Computed values

With HSE06, we obtain for Sr4Ca4Sn3Ge in Pm (remark: doubtful: it includes the strain energy of another functional's geometry) a SrCaSn–SrCaGe mixing energy (Pnma endmembers as reference) of 5.804 meV per atom.
With revTPSS, we obtain for Sr2Ca2SnGe in Pmn2_1 (remark: doubtful: it includes the strain energy of another functional's geometry) a SrCaSn–SrCaGe mixing energy (Pnma endmembers as reference) of 8.740 meV per atom.